DFT (PBE) run on (101̄0)-oriented Na₂LiSn surface [P6₃/mmc, No. 194], 8.7 Å film finished: surface energy per unit area = 0.55 J/m^2